Q: What does LDA give for rhombohedral Sr4SnO6 in #167?
A: The E_f is -2.85 eV per atom.

Q: What does HSE06 give for B substituting for Zn (site 2 of 2) in CdHg3Zn2S6 in P3m1 (1 in 6) (remark: doubtful: it includes the strain energy of another functional's geometry)?
A: The substitution energy E_sub is 3.59 eV.